Computed values

* VSc2 [#187], (11-20) slab, 7.0 Å slab: PBEsol E_vac − E_F 3.82 eV